First-principles data

* Pb₂SnHgTe₄ (space group P4mm): DFT (PBEsol) volume 31 Å³ per atom
* TiNb2N3 (space group I4/mmm): DFT (PBEsol) density of states within about 0.2 eV of the Fermi level 0.469 states/eV per atom
* Co2PdNi3 (space group P3m1), -4.5% biaxial strain in the (0001) plane: DFT (PBEsol) net moment 0.9 μB per atom
* BaPbHf₂O₆ (space group P4/mmm): HSE06@PBE theoretical smallest direct gap 4.967 eV
* GeSi₄C₅ (space group Imm2), P = 4 GPa: GFN1-xTB (tight binding) volume 11 Å³ per atom
* NaPF₄ (space group Cmcm): SevenNet-0+D3(BJ) (machine-learned potential) lowest optical phonon at the zone centre (negative if imaginary) -58.83 cm⁻¹
* RuCoSnAl (space group P4mm), -2% biaxial strain in the (001) plane: CHGNet 0.3.0 (machine-learned potential) volume 14 Å³ per atom
* Mg2C (space group Fm-3m): AM05 lowest optical phonon at the zone centre (negative if imaginary) 375.5 cm⁻¹